Be₀.₆Zr₀.₄O₁.₄ on top of 4H-SiC / r2SCAN (remark: a learned potential made the glass) / insulator density: 4.107 g/cm³ / insulator's optical permittivity: 3.700